r2SCAN predicts that EuTa2S6 [C2/c] has a volume of 22.4 Å³ per atom.
r2SCAN predicts that Be4Si3CN8 [P1] has a computed least direct gap of 5.96 eV.
When BN (phase not stated) is measured, the band gap is 6.4 eV (300 K, indirect). GW (G₀W₀@r2SCAN) predicts that BN [P6_3mc] has a computed band gap of 7.91 eV.
r2SCAN+U+rVV10 gives MnFe6In4GaO18 [Pnnm] a volume of 11.3 Å³ per atom.
r2SCAN+rVV10 gives KNbSe2 [Cm] a shear modulus of 33 GPa and a Young's modulus of 84 GPa.
r2SCAN+rVV10 gives YMg2O2(PO4) [C2] a formation energy of -3.12 eV per atom.
r2SCAN+rVV10 predicts that FeGa2S5 [Pnma] has a formation energy of -0.59 eV per atom.
r2SCAN+rVV10 predicts that SnBi2 [R-3m] has a volume of 36.0 Å³ per atom.
r2SCAN gives NiIr2 [Immm] a bulk modulus of 330 GPa.
r2SCAN gives the Cs5Ge2TeS6 (11-2) surface [C2/m] an ionization potential of 3.37 eV.
r2SCAN predicts that CoPtSi [Pnma] has a bulk modulus of 209 GPa.
r2SCAN predicts that BiRuO3 [Cc] has a volume of 12.3 Å³ per atom.
PBEsol predicts that Zr12Co4C11N [Pmmm] has a density of 6.90 g/cm³, an energy above competing phases of 65 meV/atom and a states at Fermi level of 0.32 per eV per atom.
HSE06 with spin-orbit coupling predicts that Cs2AuBi [Cmcm] has a band gap with spin-orbit coupling in HSE06 of 1.28 eV, a spin splitting at the valence edge in HSE06 of 0.000 meV, a linear coefficient of the valence edge's spin splitting in HSE06 of 0.00 eV Å, a share of Rashba's pattern in the valence edge's spins in HSE06 of 0.00 %, a spin splitting at the conduction edge in HSE06 of 0.000 meV and a linear coefficient of the conduction edge's spin splitting in HSE06 of 0.00 eV Å.
r2SCAN predicts that the CoNiB (001) surface [P4/mbm] has a surface energy of 2.77 J/m².
r2SCAN predicts that ZnGaAsPo [R3m] has a shear modulus of 29 GPa and a Young's modulus of 74 GPa.
r2SCAN predicts that the Mn2SiO5 (001) surface [C2/c] has an ionization potential of 7.38 eV.
r2SCAN+U predicts that Ni2MnGeO6 [P-1] has a volume of 9.6 Å³ per atom.
DFT (r2SCAN) gives VO [Pmmn] (start: r²SCAN) a band gap of the r2SCAN run from which G0W0 starts of 1.54 eV.
r2SCAN gives MnCo2CuInSi [Pmmn] a volume of 13.3 Å³ per atom.
r2SCAN+rVV10 gives Os2HfSn [Fm-3m] a formation energy of -0.34 eV per atom.
Experiment gives MgH2 (P42/mnm) a density of 1.44 g/cm³. r2SCANh gives α-MgH2 a computed least direct gap of 5.94 eV, a density of 1.46 g/cm³ and an energy above competing phases of -274 meV/atom.
r2SCAN+U predicts that CoO [Fm-3m] has a magnetisation of 0.00 T and a lead of parallel spins over the best other order of -63 meV per magnetic atom.
r2SCAN predicts that the YPtAl (10-12) surface [P-6m2] has a surface energy of 1.30 J/m².
r2SCAN+D4 predicts that ZrIBr [R3m] has a density of 5.81 g/cm³ and an energy above competing phases of 41 meV/atom.
r2SCAN predicts that Li2FeGe [F-43m] has a largest atomic moment of 2.92 μB, a magnetisation of 0.00 T, a size of the spin polarisation at Fermi level of 0.00 % and a lead of parallel spins over the best other order of -165 meV per magnetic atom.
r2SCAN+U predicts that SrFeSi2O6 [I4/m] has a largest atomic moment of 3.37 μB, a magnetisation of 0.00 T and a lead of parallel spins over the best other order of -4 meV per magnetic atom.
r2SCAN gives the Ca2SiO4 (101) surface [I-42d] an ionization potential of 3.99 eV.
a fit to the RPA's screening (on r2SCAN's bands) gives HgZn2Te3 [Cc] an inverse range of the screening of 1.16 Å⁻¹.
r2SCAN gives LiYO2 [Pnma] a net magnetic moment of 0.00 μB per atom.
vdW-DF-cx predicts that Nd2NI3 [P-1] has a formation energy of -1.54 eV per atom.
r2SCAN predicts that CoRh2Se4 [Fd-3m] has a computed band gap of 0.34 eV.